Simulation summary

Calculations on ZnMgSi2N4 (Pc, no. 7) with HSE06 yield a theoretical least direct gap of 5.50 eV, a density of 4.02 g/cm³ and an energy above competing phases of -3 meV/atom.

With HSE06, we obtain for CdS2 (P-421m) a theoretical least direct gap of 2.64 eV and a theoretical band gap with spin-orbit coupling of 2.27 eV.

Calculations on BeCuAgSiTe4 (I-4, no. 82) with HSE06 yield a theoretical least direct gap of 2.08 eV, a theoretical band gap with spin-orbit coupling of 1.64 eV, a density of 5.61 g/cm³ and an energy above competing phases of -3 meV/atom.

Calculations on InCs6As3 (P21/m, no. 11) with HSE06 yield a theoretical least direct gap of 1.42 eV.

With HSE06, we obtain for ZnO (P63, no. 173) a theoretical least direct gap of 2.54 eV, a density of 5.46 g/cm³ and an energy above competing phases of 28 meV/atom. Measurements on ZnO (P63mc) find a density of 5.61 g/cm³ (theoretical density). Measurements on ZnO (wurtzite, P63mc) find a band gap of 3.35 eV (300 K, direct).

Calculations on Mo3Nb2O14 (Imm2, no. 44) with HSE06 yield a theoretical least direct gap of 3.03 eV.

With HSE06, we obtain for Nb2SeS5 (P-1, no. 2) a theoretical least direct gap of 1.37 eV and a theoretical band gap with spin-orbit coupling of 1.07 eV.

Calculations on Ca2MgSc2HfO8 (P21/c) with HSE06 yield a theoretical least direct gap of 5.36 eV.